compound  case  method  remark  result
substrate-free Hf0.5Zr0.5O2 film with a thickness of 8 cation layers, cut parallel to the (101) plane of the polar Pca21 crystal  polar axis c, Hf and Zr in alternate planes, at +3% biaxial strain, with 1 × (OH⁻ added on the positive face and H⁺ added on the negative face) per 39 Å² cell  r2SCAN+rVV10  not checked against measurements  polar displacement in the film's middle as a share of the bulk's (along the bulk's direction) 114 %; polar displacement of the cations relative to the anions in the film's middle (in-plane magnitude) 0.188 Å; polar displacement of the cations relative to the anions in the film's middle (toward the positive face) 0.197 Å
substrate-free HfO2 film with a thickness of 10 cation layers, cut parallel to the (011) plane of the polar Pca21 crystal  polar axis along c, clean surfaces  r2SCAN+rVV10  not checked against measurements; it may have no barrier to the lower form; only metastable  polar displacement in the film's middle as a share of the bulk's (along the bulk's direction) 65 %; polar displacement of the cations relative to the anions in the film's middle (in-plane magnitude) 0.195 Å; polar displacement of the cations relative to the anions in the film's middle (toward the positive face) 0.070 Å
substrate-free ZrO2 film with a thickness of 6 cation layers, cut parallel to the (010) plane of the polar Pca21 crystal  top and bottom surfaces each with 1 adsorbed HF per 27 Å² cell, polar direction c  r2SCAN+rVV10  not checked against measurements  polar displacement in the film's middle as a share of the bulk's (along the bulk's direction) 111 %; polar displacement of the cations relative to the anions in the film's middle (in-plane magnitude) 0.320 Å; polar displacement of the cations relative to the anions in the film's middle (out-of-plane magnitude) 0.000 Å